Computed values

rhombohedral FePtPdNi (112̄0) (R3m, #160), 5.3 Å thick film by PET-OMat-S (machine-learned potential) -> surface energy σ 1.9 J m-2
rhombohedral Hf₂AsP (112̄0) (R3m, #160), 10.9 Å thick film by PET-OMAD-S (machine-learned potential) -> surface energy σ 1.8 J m-2
Ti2InN (P63/mmc), (10-10) surface, 7.9 Å film by HSE06 hybrid DFT (remark: doubtful: it includes the strain energy of another functional's geometry) -> surface energy σ 2.3 J m-2
trigonal ScPd₂In₂ (0001) (P3̄m1, #164), 10.9 Å thick film by CHGNet 0.3.0 (machine-learned potential) -> surface energy σ 0.3 J m-2
tetragonal ScAgTe₂ (101) (P4̄2₁m, #113), 15.1 Å thick film by r2SCAN meta-GGA -> surface energy σ 0.5 J m-2
Hg2Zn3S4Se (I-4m2), (100) surface, 5.9 Å film by DFT-LDA (remark: doubtful: it includes the strain energy of another functional's geometry) -> surface energy σ 0.6 J m-2
rhombohedral ZrNb₃C₃ (112̄0) (R3m, #160), 4.7 Å thick film by GGA-PBEsol -> surface energy σ 3.1 J m-2
triclinic LaNiCu₂ (001) (P1̄, #2), 18.0 Å thick film by r2SCAN+rVV10 -> surface energy σ 1.5 J m-2
tetragonal RhCo₂Ni (100) (I4/mmm, #139), 7.1 Å thick film by r2SCAN meta-GGA -> surface energy σ 2.3 J m-2
rhombohedral BaRhAg₂In₄ (112̄0) (R3̄m, #166), 6.9 Å thick film by HSE06 hybrid DFT (remark: doubtful: it includes the strain energy of another functional's geometry) -> surface energy σ 0.7 J m-2
hexagonal Co (cobalt) (P6/mmm, #191), (0001) facet, 3.2 Å thick film by GGA-PBEsol -> surface energy σ 2.7 J m-2; vs lab value: Co (Fm-3m): mean surface energy = 2.282 J/m² (high temperature, near melting point)
Rb2VCl3F (Immm), (100) surface, 8.4 Å film by r2SCAN+D3(BJ)-ATM (remark: not the ground state) -> surface energy σ 0.4 J m-2
monoclinic Ta₂PtPd₄ (001) (C2/m, #12), 12.6 Å thick film by r2SCAN meta-GGA -> surface energy σ 2.5 J m-2
tetragonal Zr₅Zn₄Ga (110) (P4/mmm, #123), 8.7 Å thick film by SG4 (remark: doubtful: it includes the strain energy of another functional's geometry) -> surface energy σ 1.8 J m-2
tetragonal Rh₃NiGa₂ (110) (P4/mmm, #123), 8.4 Å thick film by GGA-PBEsol -> surface energy σ 1.8 J m-2
orthorhombic SrAuIn (100) (Pnma, #62), 11.5 Å thick film by r2SCAN+SOC (remark: doubtful: it includes the strain energy of another functional's geometry) -> surface energy σ 0.9 J m-2
orthorhombic TiRhSi (100) (Pnma, #62), 12.4 Å thick film by GGA-PBEsol -> surface energy σ 2.6 J m-2
orthorhombic Sc₂S₂Se (100) (Immm, #71), 7.4 Å thick film by HSE06 hybrid DFT -> surface energy σ 0.9 J m-2
Mg2CdSe2Te (Cmc21), (100) surface, 19.6 Å film by GGA-PBEsol -> surface energy σ 0.4 J m-2
cubic ReTe₂ (rhenium ditelluride) (Pa3̄, #205), (001) facet, 6.5 Å thick film by vdW-DF2 (remark: doubtful: it includes the strain energy of another functional's geometry) -> surface energy σ 0.3 J m-2
monoclinic Hf₂CoAu (010) (P2₁/m, #11), 8.3 Å thick film by HSEsol (remark: doubtful: it includes the strain energy of another functional's geometry) -> surface energy σ 2.2 J m-2
YbNiAl (P-62m), (10-10) surface, 11.4 Å film by HSEsol (remark: doubtful: it includes the strain energy of another functional's geometry) -> surface energy σ 1.2 J m-2
monoclinic KNO₂ (potassium nitrite) (P2₁/c, #14), (001) facet, 10.1 Å thick film by MACE-MPA-0 (machine-learned potential) -> surface energy σ 0.1 J m-2
orthorhombic TiCu₂ (010) (Cmcm, #63), 11.3 Å thick film by DFT-LDA (remark: doubtful: it includes the strain energy of another functional's geometry) -> surface energy σ 2.0 J m-2
orthorhombic Ca₂Pt₂Sn (100) (Immm, #71), 6.7 Å thick film by r2SCAN+SOC (remark: doubtful: it includes the strain energy of another functional's geometry) -> surface energy σ 1.0 J m-2
cubic AuInSb (110) (F4̄3m, #216), 11.8 Å thick film by GGA-PBEsol -> surface energy σ 0.5 J m-2
V7W2Mo2 (C2/m), (100) surface, 10.8 Å film by HSE03 (remark: doubtful: it includes the strain energy of another functional's geometry) -> surface energy σ 3.2 J m-2
Mn3Pt2Ni5 (Pmmm), (110) surface, 6.3 Å film by HSE06 hybrid DFT (remark: doubtful: it includes the strain energy of another functional's geometry) -> surface energy σ 1.6 J m-2
tetragonal AlSb (aluminum antimonide) (P4₂/mnm, #136), (100) facet, 11.2 Å thick film by r2SCAN meta-GGA -> surface energy σ 0.4 J m-2
ZrPtPd2 (Cmcm), (001) surface, 4.6 Å film by PET-MAD-S 1.6 (machine-learned potential) -> surface energy σ 1.7 J m-2
tetragonal WVO₄ (110) (I4₁md, #109), 4.7 Å thick film by r2SCAN meta-GGA -> surface energy σ 1.2 J m-2
ZnAlSbTe (R3m), (11-20) surface, 4.3 Å film by DFT-LDA (remark: doubtful: it includes the strain energy of another functional's geometry) -> surface energy σ 0.5 J m-2